First-principles data

* YSc<sub>2</sub>InN<sub>4</sub> (space group Cm): DFT-HSE06 calculated energy gap 2.03 eV